compound  symmetry  functional  remark  ΔH_mix relative to RbSbO2 (C2/c) and RbBiO2 (C2/c) [meV/atom]
BiRb2SbO4  No. 5  BLYP  doubtful: it includes the strain energy of another functional's geometry  1.923